Calculated properties

TiBe5N4 (R3m, no. 160); r2SCAN meta-GGA; density: 3.43 g/cm³; energy above competing phases: 93 meV/atom; cohesive energy: 5.50 eV/atom